Simulation summary

| crystal | symmetry | method | formation energy per atom [eV per atom] |
|---|---|---|---|
| YAlO2S | P4mm | r²SCAN | -3.11 |
| Cs2CaCd2Te4 | C2/m | GGA-PBEsol | -0.97 |